Relaxed structures from a DFT study of an As vacancy near the interface of pseudomorphic Al0.25Ga0.75As on GaAs(001)

They can include metastable forms and reference structures, such as a clean host or a free molecule. Learned potentials proposed many of the starting structures, and made any amorphous part.

A periodic cell (Al24As191Ga168, charge -3), relaxed in HSE06:
383
Lattice="11.3359 11.3359 0 -11.3359 11.3359 0 0 0 34.0223" pbc="T T T"
As -1.403 4.242 0.705
As -4.237 7.069 0.704
As 1.426 7.071 0.705
As -7.07 9.909 0.699
As -1.401 9.905 0.704
As 4.262 9.913 0.699
As -9.911 12.741 0.704
As -4.241 12.738 0.699
As 1.426 12.741 0.698
As 7.091 12.742 0.699
As -7.073 15.579 0.704
As -1.396 15.576 0.689
As 4.264 15.578 0.698
As -4.244 18.412 0.699
As 1.428 18.4 0.689
As -1.408 21.248 0.699
Ga 0.014 2.826 2.141
Ga -2.815 5.658 2.14
Ga 2.842 5.654 2.141
Ga -5.653 8.489 2.129
Ga 0.01 8.484 2.14
Ga 5.673 8.493 2.132
Ga -8.485 11.326 2.132
Ga -2.822 11.321 2.129
Ga 2.841 11.324 2.13
Ga 8.511 11.331 2.132
Ga -5.658 14.153 2.132
Ga 0.011 14.157 2.128
Ga 5.681 14.163 2.131
Ga -2.814 16.992 2.114
Ga 2.847 16.993 2.128
Ga 0.013 19.818 2.114
As -1.405 1.403 3.543
As -4.234 4.236 3.546
As -7.069 7.069 3.541
As 4.265 7.073 3.543
As -4.234 9.902 3.54
As 1.432 9.902 3.546
As 7.092 9.912 3.54
As -7.072 12.741 3.545
As -1.401 12.737 3.541
As 4.258 12.746 3.538
As -4.221 15.574 3.518
As 1.423 15.581 3.54
As -1.408 18.412 3.533
As 1.43 21.225 3.518
As 1.431 4.237 3.553
As -1.389 7.057 3.562
Ga -5.64 16.979 4.948
Ga 0.026 22.644 4.948
Ga -2.801 2.835 4.986
Ga 0.027 5.641 5.013
Ga -5.645 5.659 4.97
Ga -8.484 8.494 4.963
Ga -2.816 8.484 4.968
Ga 2.833 8.47 4.985
Ga -5.651 11.319 4.97
Ga 0.009 11.313 4.97
Ga 5.673 11.331 4.967
Ga -8.489 14.157 4.994
Ga -2.827 14.152 4.963
Ga 2.841 14.163 4.965
Ga 0.004 17 4.969
Ga -2.824 19.828 4.968
As -1.358 4.189 6.424
As 1.478 7.027 6.423
As -4.218 7.06 6.389
As -7.073 9.904 6.373
As -1.392 9.886 6.389
As 4.259 9.909 6.374
As -9.897 12.684 6.351
As -4.236 12.741 6.373
As 1.422 12.745 6.377
As 7.095 12.745 6.374
As -7.016 15.566 6.351
As -1.419 15.585 6.376
As 4.259 15.582 6.377
As -4.245 18.415 6.37
As 1.419 18.424 6.375
As -1.411 21.249 6.37
Ga -2.776 5.646 7.809
Ga 0.022 8.444 7.809
Ga -5.644 8.499 7.787
Ga 5.681 8.5 7.809
Ga -2.832 11.313 7.786
Ga 2.838 11.32 7.799
Ga 8.504 11.323 7.81
Ga -8.409 11.384 7.836
Ga -5.716 14.077 7.836
Ga -0.005 14.163 7.795
Ga 5.684 14.166 7.799
Ga -2.854 16.988 7.813
Ga 2.841 17.009 7.795
Ga 0.017 19.858 7.813
Ga 0.097 2.732 7.876
Ga 2.935 5.572 7.876
As -4.238 4.249 9.211
Ga 1.393 4.276 9.192
As -7.084 7.095 9.206
As 4.304 7.097 9.218
As -4.276 9.944 9.216
As 1.419 9.906 9.211
As 7.089 9.915 9.211
As -9.918 9.96 9.204
As 4.256 12.748 9.209
As 9.907 12.699 9.218
As -1.427 12.752 9.206
As -4.292 15.586 9.204
As 1.414 15.59 9.205
As -1.42 18.424 9.201
As -1.379 7.047 9.263
As -7.28 12.948 9.307
Ga -5.778 11.446 10.513
Ga -2.8 2.835 10.624
Ga -5.662 5.675 10.614
Ga -8.509 8.541 10.61
Ga -2.838 8.506 10.598
Ga 2.832 8.468 10.624
Ga 8.503 8.501 10.637
Ga -0.008 11.33 10.614
Ga 5.674 11.33 10.634
Ga -2.873 14.177 10.61
Ga 2.834 14.17 10.621
Ga -0.008 17.012 10.626
Ga 0.051 0.062 10.706
Ga 0.073 5.595 10.717
Ga 5.606 5.618 10.706
As 1.521 1.631 11.835
As 4.036 4.148 11.834
As -4.265 7.105 12.039
As 7.08 7.082 12.037
As -1.437 9.933 12.038
As 4.246 9.913 12.04
As 9.922 9.923 12.037
As -7.112 9.983 12.013
As -4.315 12.78 12.013
As 1.411 12.754 12.037
As 7.091 12.758 12.04
As -1.433 15.591 12.031
As 4.25 15.593 12.037
As 1.413 18.437 12.031
As -1.448 4.252 12.101
As 1.416 7.116 12.101
Ga -8.608 11.46 13.33
Ga -5.793 14.276 13.329
Ga 0.039 2.761 13.39
Ga 2.906 5.63 13.39
Ga -5.703 8.55 13.411
Ga -2.882 11.371 13.411
Ga -0.015 14.178 13.442
Ga 2.826 17.019 13.442
Ga -2.864 5.673 13.462
Ga -0.005 8.532 13.462
Ga 5.668 8.495 13.457
Ga 2.832 11.335 13.45
Ga 8.509 11.336 13.457
Ga 5.669 14.172 13.45
Ga -2.85 17.012 13.456
Ga -0.008 19.853 13.456
As 1.407 4.261 14.828
As -9.918 9.963 14.833
As -7.115 12.783 14.81
As -4.296 15.586 14.833
As -1.422 1.429 14.872
As -7.096 7.111 14.856
As -1.432 7.1 14.87
As 4.239 7.09 14.872
As -4.272 9.94 14.854
As 1.405 9.947 14.891
As 7.079 9.925 14.874
As -1.443 12.764 14.856
As 4.244 12.76 14.873
As 1.409 15.595 14.866
As 7.057 15.599 14.891
As -1.421 18.424 14.874
Ga 2.817 2.851 16.238
Ga 0.005 5.663 16.248
Ga -5.707 11.375 16.232
Ga -2.84 2.838 16.277
Ga 5.664 5.679 16.268
Ga -8.522 8.537 16.252
Ga -2.852 8.52 16.265
Ga 2.83 8.508 16.277
Ga 8.497 8.507 16.284
Ga 5.663 11.34 16.284
Ga 11.325 11.34 16.268
Ga -0.02 11.363 16.281
Ga -2.87 14.19 16.252
Ga 2.824 14.179 16.28
Ga -0.008 17.012 16.283
Ga 5.641 17.024 16.281
As 1.41 1.429 17.688
As -1.422 4.265 17.694
As 4.239 4.258 17.688
As -4.265 7.1 17.699
As 1.403 7.09 17.694
As 7.078 7.09 17.706
As -7.095 9.941 17.684
As -1.433 9.933 17.699
As 4.242 9.929 17.708
As 9.915 9.926 17.706
As -4.273 12.763 17.684
As 1.403 12.769 17.709
As 7.075 12.762 17.708
As -1.435 15.592 17.694
As 4.235 15.601 17.709
As 1.412 18.439 17.694
Ga -0.006 2.84 19.101
Ga -2.842 5.678 19.103
Ga 2.828 5.674 19.101
Ga -5.684 8.522 19.101
Ga -0.01 8.51 19.103
Ga 5.662 8.508 19.114
Ga 2.824 11.346 19.114
Ga 8.496 11.342 19.114
Ga -8.514 11.35 19.1
Ga -2.854 11.352 19.101
Ga -5.682 14.182 19.1
Ga -0.017 14.185 19.114
Ga 5.658 14.18 19.114
Ga -2.841 17.011 19.114
Ga 2.819 17.021 19.114
Ga -0.007 19.845 19.113
As -1.419 1.423 20.538
As -4.259 4.263 20.538
As 1.408 4.26 20.534
As -7.09 7.096 20.537
As -1.423 7.091 20.536
As 4.245 7.087 20.538
As -9.925 9.93 20.537
As -4.264 9.932 20.536
As 1.405 9.927 20.538
As 7.077 9.927 20.544
As -7.09 12.758 20.535
As -1.428 12.758 20.537
As 4.244 12.76 20.544
As -4.262 15.593 20.537
As 1.403 15.601 20.543
As -1.42 18.424 20.543
Al -0.005 0.006 21.949
Ga -2.839 2.841 21.947
Ga 2.828 2.841 21.945
Al -5.675 5.678 21.948
Al -0.006 5.674 21.945
Al 5.662 5.673 21.949
Ga -8.509 8.511 21.95
Ga -2.842 8.51 21.944
Ga 2.827 8.507 21.947
Al -5.677 11.345 21.949
Al -0.01 11.343 21.948
Ga -2.843 14.177 21.95
Ga 8.497 8.507 21.952
Al 5.662 11.342 21.952
Ga 2.824 14.179 21.951
Al -0.008 17.012 21.959
As 1.412 1.419 23.371
As -1.418 4.258 23.37
As 4.249 4.256 23.371
As -4.257 7.089 23.371
As 1.41 7.086 23.37
As 7.079 7.085 23.373
As -7.087 9.926 23.373
As -1.421 9.925 23.371
As 4.248 9.924 23.371
As 9.919 9.925 23.373
As -4.258 12.755 23.373
As 1.408 12.755 23.371
As 7.08 12.756 23.371
As -1.421 15.592 23.375
As 4.249 15.596 23.371
As 1.412 18.425 23.375
Ga -0.002 2.837 24.788
Ga -2.836 5.672 24.787
Ga 2.831 5.67 24.788
Ga -5.671 8.506 24.79
Ga -0.004 8.504 24.787
Ga 5.664 8.505 24.79
Ga -8.505 11.34 24.791
Ga -2.838 11.339 24.79
Ga 2.83 11.339 24.788
Ga 8.499 11.34 24.79
Ga -5.672 14.173 24.791
Ga -0.004 14.172 24.792
Ga 5.665 14.174 24.788
Ga -2.838 17.007 24.793
Ga 2.832 17.008 24.791
Ga -0.003 19.842 24.793
As -1.414 1.416 26.213
As -4.252 4.254 26.211
As 1.415 4.253 26.213
As -7.082 7.084 26.215
As -1.415 7.083 26.212
As 4.252 7.082 26.213
As -9.921 9.923 26.215
As -4.254 9.922 26.215
As 1.414 9.92 26.211
As 7.083 9.921 26.213
As -7.083 12.752 26.215
As -1.416 12.75 26.215
As 4.253 12.751 26.211
As -4.255 15.589 26.215
As 1.415 15.589 26.214
As -1.415 18.419 26.215
Al 0.001 0.001 27.631
Ga -2.833 2.834 27.629
Ga 2.834 2.834 27.632
Al -5.665 5.668 27.629
Al 0 5.668 27.63
Al 5.667 5.668 27.632
Ga -8.501 8.503 27.631
Ga -2.833 8.501 27.63
Ga 2.834 8.501 27.629
Ga 8.502 8.502 27.632
Al -5.668 11.336 27.631
Al 0 11.334 27.629
Al 5.668 11.336 27.629
Ga -2.835 14.169 27.631
Ga 2.835 14.169 27.629
Al 0.001 17.003 27.631
As -1.411 4.25 29.047
As -4.248 7.079 29.046
As 1.418 7.079 29.047
As -7.079 9.918 29.048
As -1.411 9.916 29.046
As 4.256 9.917 29.045
As -9.918 12.748 29.049
As -4.25 12.747 29.048
As 1.419 12.745 29.043
As 7.087 12.748 29.045
As -7.08 15.586 29.049
As -1.412 15.585 29.047
As 4.259 15.585 29.043
As -4.251 18.416 29.047
As 1.419 18.416 29.047
As -1.412 21.255 29.047
Ga 0.004 2.831 30.473
Ga -2.829 5.664 30.471
Ga 2.837 5.664 30.473
Ga -5.662 8.497 30.47
Ga 0.004 8.497 30.471
Ga 5.67 8.498 30.471
Ga -8.497 11.333 30.473
Ga -2.829 11.33 30.47
Ga 2.837 11.331 30.47
Ga 8.506 11.334 30.471
Ga -5.665 14.166 30.473
Ga 0.004 14.162 30.468
Ga 5.673 14.167 30.47
Ga -2.831 17 30.471
Ga 2.842 17 30.468
Ga 0.004 19.835 30.471
As -1.408 1.409 31.89
As -4.245 4.246 31.888
As 1.422 4.246 31.891
As -7.073 7.075 31.887
As -1.407 7.075 31.89
As 4.259 7.076 31.89
As -9.914 9.915 31.89
As -4.243 9.912 31.888
As 1.422 9.913 31.888
As 7.088 9.916 31.887
As -7.076 12.744 31.892
As -1.407 12.741 31.887
As 4.26 12.744 31.885
As -4.246 15.582 31.89
As 1.426 15.578 31.88
As -1.408 18.412 31.888
Ga -2.825 2.829 33.315
Al -5.657 5.661 33.312
Al 0.008 5.66 33.315
Ga -8.491 8.494 33.31
Ga -2.825 8.493 33.314
Ga 2.839 8.493 33.315
Al -11.328 11.33 33.314
Al -5.658 11.326 33.31
Al 0.007 11.325 33.312
Al 5.674 11.33 33.309
Ga -8.495 14.163 33.318
Ga -2.826 14.159 33.31
Ga 2.843 14.161 33.309
Al -5.662 16.996 33.314
Al 0.013 16.991 33.299
Ga -2.828 19.832 33.311
